At the MEAM (force field) level, LiMg₇ [P6̄m2, #187] ((0001) in-plane biaxial strain of +0.5%) shows a volume of 23 Å³ per atom.